At the HSE06 level, Co on Zr's site in monoclinic ZrO2 (P21/c) (charge 0, spin 5/2, about C1 symmetry) shows a net spin on all the Co atoms of 3.20 electrons, a net spin on all the O atoms of 1.80 electrons and a net spin on all the Zr atoms of 0.00 electrons.